* short-circuited Pt(111)/wurtzite Al0.67Sc0.33N(0001)/Pt(111) capacitor, 8 cation planes thick, ordered alloy with zigzag chains of the rarer cation, fcc Pt strained to fit the film, abrupt single-domain model, polarized from bottom to top, with one added H atom in the layer of cation plane 5 from the bottom, one per 55 Å², neutral cell: r2SCAN+rVV10 (remark: not checked against measurements) closest H–Sc separation for the added H after ionic relaxation 2.19 angstrom, closest H–N separation for the added H after ionic relaxation 1.03 angstrom, closest H–Al separation for the added H after ionic relaxation 2.09 angstrom